Compound; Space group; System; Functional; Remark; Result
monoclinic Ge₂MgO₆Zn; C2/c; -; PBE+D3(BJ); doubtful: it includes the strain energy of another functional's geometry; enthalpy of formation -1.9 eV/atom
monoclinic GaIn₃SSe₃; Pm; two-dimensional crystal, 1-layer; r2SCAN+rVV10; doubtful; hole effective mass m_h* harmonically averaged over directions 6.682 mₑ
rutile MoO₂; -; (0 0 1) face, film 6.7 angstroms in thickness; rVV10; -; mean density of states in a window of roughly ±0.2 eV centred on E_F 0.225 states/eV per atom
orthorhombic Hg₅STe₄; Imm2; (1 0 0) face, film 9.1 angstroms in thickness; DFT (PBEsol); -; electron affinity 4.3 eV
hexagonal Al₃In; P6₃/mmc; (0001) face, film 10.3 angstroms in thickness; DFT (PBE); -; specific surface energy 0.6 J/m2
tetragonal Ca₂OPbSr; P4/mmm; -; MACE-MPA-0 (machine-learned potential); -; "Voigt–Reuss–Hill shear modulus 36.57 GPa; Hill Young's modulus E_H 88.19 GPa; highest zone-center phonon frequency of the computed cell 260.8 cm-1; Voigt-Reuss-Hill Poisson ratio ν_VRH 0.206; longitudinal acoustic velocity (polycrystalline average) 4.369 km/s; polycrystalline transverse sound velocity 2.659 km/s"
cubic B₆Th; Pm-3m; (3 1 1) face, film 3.7 angstroms in thickness; r2SCAN+D4; -; mean density of states in a window of roughly ±0.2 eV centred on E_F 0.386 states/eV per atom
rhombohedral Bi₂GeTe₄; R-3m; two-dimensional crystal, 2-layer; DFT-LDA; -; electron affinity 4.5 eV